DFT results

With PBEsol at r2SCAN's lattice, we obtain for a nearest-neighbor Al_Hf–N_O pair in monoclinic HfO2 (C1-symmetric defect at the 3-fold O site, q = +3) a minimum N-O bond distance at the defect site of 1.307 Å and an average Al–O bond length over 3 bonds to the defect Al of 1.853 Å. Calculations on a nearest-neighbor Mg_Si–N_O pair in α-quartz SiO2 (q = +2, point group C1) with PBEsol at r2SCAN's lattice yield a minimum N-O bond distance at the defect site of 1.292 Å. Calculations on the N_O defect in ordered Hf0.5Zr0.5O2 [Pc] (polar o-phase, alternating Hf/Zr (001) layers, q = +1, 3-coordinate O site, defect point group C1) with PBEsol at r2SCAN's lattice yield a nitrogen–oxygen bond distance in the defect center of 1.517 Å. With r²SCAN, we obtain for the N_i defect in monoclinic Ga2O3 (q = -1, 3-coordinate O site, point group Cs) a nitrogen–oxygen bond distance in the defect center of 1.431 Å and a total spin moment m_spin of 0 Bohr magnetons.